DFT results

Calculations on Hf2VPt (space group P4/mmm) with PBEsol+SOC yield a DOS within ~0.2 eV of E<sub>F</sub> of 1.050 states/eV per atom. With HSE06, we obtain for a (110)-oriented surface of In1 Pd8 (space group I4/mmm) (17.6 Å film) a DOS within ~0.2 eV of E<sub>F</sub> of 0.817 states/eV per atom. Calculations on Au1 Bi1 In2 Sn1 (space group P3m1) with PBEsol yield a DOS within ~0.2 eV of E<sub>F</sub> of 0.467 states/eV per atom. Calculations on a (0001)-oriented surface of Rh1 Ru1 (space group P-3m1) (17.1 Å film) with r2SCAN yield a DOS within ~0.2 eV of E<sub>F</sub> of 1.035 states/eV per atom. Calculations on eta-AuSn<sub>4</sub> (space group Ccce) with HSEsol yield a DOS within ~0.2 eV of E<sub>F</sub> of 0.379 states/eV per atom. With HSE06, we obtain for a (001)-oriented surface of Sc1 Ti3 (space group Pmmn) (10.4 Å film) a DOS within ~0.2 eV of E<sub>F</sub> of 0.962 states/eV per atom. Calculations on a (100)-oriented surface of Al2 In1 Zn2 (space group I4/mmm) (9.9 Å film) with LDA (remark: doubtful) yield a DOS within ~0.2 eV of E<sub>F</sub> of 0.424 states/eV per atom. Calculations on a (100)-oriented surface of Ge2 Si2 Ti5 W1 (space group Cmmm) (7.1 Å film) with HSE06 yield a DOS within ~0.2 eV of E<sub>F</sub> of 0.555 states/eV per atom.